transition-state theory on rev-vdW-DF2//r²SCAN+rVV10 run on clean TiN(100) surface, reaction [C6H5N]H* + LaCp3 → [C6H5N]La(C5H5)2* + CpH (LaCp3 = tris(cyclopentadienyl)lanthanum) at a full inhibitor layer of aniline (bound by aniline → C6H6N* + ½ H2; 4.5 per nm²), less one molecule per cell,, 1.78 nm² cell, gas at 10 Pa (remark: not checked against measurements; from a constrained structure, not a true saddle; with estimated vibrations) finished: log10 of the rate constant from the adsorbed state in s⁻¹ at 250 °C = -15.2
transition-state theory on optB88-vdW//r²SCAN+rVV10 run on bare copper(111), reaction [C2H2N3]* + Ru(EtCp)2 → EtCp* + [C2H2N3]Ru(EtCp)* (Ru(EtCp)2 = bis(ethylcyclopentadienyl)ruthenium) at a full inhibitor layer of 1,2,4-triazole (bound by triazole → C2H2N3* + ½ H2; 5.4 per nm²), 1.48 nm² cell, gas at 10 Pa (remark: not checked against measurements; from a constrained structure, not a true saddle; its electronic state is in doubt; with estimated vibrations) finished: log10 of the rate constant from the adsorbed state in s⁻¹ at 250 °C = -24.6
transition-state theory on r²SCAN+rVV10 run on a-HfO2 (6.7 OH/nm²), reaction HfCl4 → HfCl3* + Cl* at a full inhibitor layer of isopropanol (bound by iPrOH + OH* → C3H7O* + H2O; 5.0 per nm²), 1.19 nm² cell, gas at 10 Pa (remark: not checked against measurements; from a constrained structure, not a true saddle; one patch of a glass that a learned potential made; with estimated vibrations) finished: log10 of the rate constant from the adsorbed state in s⁻¹ at 250 °C = 0.1
transition-state theory on optB88-vdW//r²SCAN+rVV10 run on bare tungsten(110), reaction HfCl4 → HfCl3* + Cl* at a full inhibitor layer of phenylphosphonic acid (bound by PhPO3H2 → PC6H6O3* + ½ H2; 2.0 per nm²), 1.48 nm² cell, gas at 10 Pa (remark: not checked against measurements; with estimated vibrations) finished: log10 of the rate constant from the adsorbed state in s⁻¹ at 250 °C = 5.3
transition-state theory on HSE06-D3(BJ)//r²SCAN+rVV10 run on α-cristobalite SiO2(101) at a coverage of 4.9 Cl nm⁻², reaction MoCl5 → MoCl4* + Cl* (opening one of the surface's Si-O bonds), 1.63 nm² cell, gas at 10 Pa (remark: r2SCAN+rVV10 missed its lab check on sticking probabilities; a lower path may exist; with estimated vibrations) finished: log10 of the rate constant from the adsorbed state in s⁻¹ at 250 °C = -19.9
transition-state theory on HSE06-D3(BJ)//r²SCAN+rVV10 run on hydroxylated monoclinic ZrO2(-111), with 4.5 bridging OH per nm², reaction Ru(acac)2(CO)2 → RuC12H14O6* (in which its C bonds to the surface's O; Ru(acac)2(CO)2 = bis(acetylacetonato)dicarbonylruthenium), 1.33 nm² cell, gas at 10 Pa (remark: r2SCAN+rVV10 missed its lab check on sticking probabilities; crowded by its periodic images; includes a rearrangement of the surface; the adsorbed molecule has a nearly broken bond; the saddle may be that of another motion; with estimated vibrations) finished: log10 of the rate constant from the adsorbed state in s⁻¹ at 250 °C = -11.7
transition-state theory on optB88-vdW//r²SCAN+rVV10 run on bare ruthenium(0001), reaction Ru(tmm)(CO)3 → C7H5O3Ru* + H* (by C-H scission; Ru(tmm)(CO)3 = tricarbonyl(trimethylenemethane)ruthenium) at a full inhibitor layer of 1,2-ethanedithiol (bound by ethanedithiol → C2H5S2* + ½ H2; 3.2 per nm²), 1.57 nm² cell, gas at 10 Pa (remark: not checked against measurements; with estimated vibrations) finished: log10 of the rate constant from the adsorbed state in s⁻¹ at 250 °C = 2.6
transition-state theory on optB88-vdW//r²SCAN+rVV10 run on amorphous Si3N4 with 4.3 NH2 and 4.3 NH per nm², reaction N-H* + MoCp2H2 → N-MoH2(C5H5)* + CpH (MoCp2H2 = bis(cyclopentadienyl)dihydridomolybdenum) at a full inhibitor layer of acetic acid (bound by AcOH + NH2* → C2H3O2* + NH3; 4.3 per nm²), 1.16 nm² cell, gas at 10 Pa (remark: not checked against measurements; from a constrained structure, not a true saddle; its edge-sharing tetrahedra may be unusually reactive; one patch of a glass that a learned potential made; the slab has a lower form; with estimated vibrations) finished: log10 of the rate constant from the adsorbed state in s⁻¹ at 250 °C = -18.7
transition-state theory on HSE06-D3(BJ)//r²SCAN+rVV10 run on Si(100)-(2×1), with one H on each dimer atom, carrying the product of Si-H* + Ru(cymene)(chd) → Si-Ru(cymene)(chd·H)*, reaction Ru(cymene)(chd·H)* + H2 → Ru(chd·H)(H2)* + cymene (with further changes of bonds), 1.18 nm² cell, gas at 10 Pa (remark: not checked against measurements; a lower path may exist; the precursor's own reaction is doubtful; with estimated vibrations) finished: log10 of the rate constant from the adsorbed state in s⁻¹ at 250 °C = -0.7
transition-state theory on rev-vdW-DF2//r²SCAN+rVV10 run on wurtzite CoO(0001) with 5.7 bridging OH per nm² (a model of cobalt's native oxide), reaction O-H* + Mo(cht)(CO)3 → O-Mo(CO)3(cht·H)* (Mo(cht)(CO)3 = tricarbonyl(cycloheptatriene)molybdenum), 1.40 nm² cell, gas at 10 Pa (remark: this method missed its lab check on sticking probabilities; includes a rearrangement of the surface; the adsorbed molecule has a nearly broken bond; this method nearly closes the oxide's gap; with estimated vibrations) finished: log10 of the rate constant from the adsorbed state in s⁻¹ at 250 °C = -0.8
transition-state theory on r²SCAN+rVV10 run on a-Al2O3 (7.2 OH/nm²), reaction MoF6 → MoF5* + F* at a full inhibitor layer of butylphosphonic acid (bound by BuPO3H2 + OH* → PC4H10O3* + H2O; 5.4 per nm²), less one molecule per cell,, 1.11 nm² cell, gas at 10 Pa (remark: not checked against measurements; a higher saddle may lie on the way; an unconfirmed saddle; one patch of a glass that a learned potential made; the reference layer relaxed to a lower form; the slab has a lower form; with estimated vibrations) finished: log10 of the rate constant from the adsorbed state in s⁻¹ at 400 °C = 3.2
transition-state theory on optB88-vdW//r²SCAN+rVV10 run on bare platinum(111), reaction MoO2Cl2 → MoO2Cl* + Cl* at a full inhibitor layer of butylphosphonic acid (bound by BuPO3H2 → PC4H10O3* + ½ H2; 4.8 per nm²), 1.67 nm² cell, gas at 10 Pa (remark: not checked against measurements; from a constrained structure, not a true saddle; the top may be a constrained point on the way into the layer; with estimated vibrations) finished: log10 of the rate constant from the adsorbed state in s⁻¹ at 400 °C = 1.0
transition-state theory on rev-vdW-DF2//r²SCAN+rVV10 run on bare cubic TaN(100), distorted, reaction Hf(NMe2)4 → Hf(NMe2)3* + NMe2* (Hf(NMe2)4 = tetrakis(dimethylamido)hafnium), 1.54 nm² cell, gas at 10 Pa (remark: this method missed its lab check on sticking probabilities; a structure isn't fully relaxed; includes a rearrangement of the surface; its electronic state is in doubt; the ideal slab's distortion is peculiar to this cell; with estimated vibrations) finished: log10 of the rate constant from the adsorbed state in s⁻¹ at 250 °C = 4.4
transition-state theory on optB88-vdW//r²SCAN+rVV10 run on bare Mo(110), reaction [C6H13S]* + MoO2Cl2 → Cl* + [C6H13S]MoO2Cl* at a full inhibitor layer of hexanethiol (bound by HexSH → C6H13S* + ½ H2; 5.9 per nm²), 1.54 nm² cell, gas at 10 Pa (remark: not checked against measurements; from a constrained structure, not a true saddle; other bonds change too; the top may be a constrained point on the way into the layer; with estimated vibrations) finished: log10 of the rate constant from the adsorbed state in s⁻¹ at 400 °C = -7.7